At the PBEsol level, Hf2ZrScNb4 (space group #35) (Cmm2 ordering, 67% unlike pairs) shows a mean density of states in a window of roughly ±0.4 eV centred on EF of 1.408 states/eV per atom and an energy difference ΔE with respect to the Cmm2 arrangement having 0% dissimilar-atom pairs of 4.353 meV per atom. According to PBEsol, Mn3Sn2Se2 (space group #166) (without spin polarization) has a mean density of states in a window of roughly ±0.4 eV centred on EF of 1.643 states/eV per atom and a total energy relative to the ferromagnetically initialized calculation of 413.0 meV per Mn atom.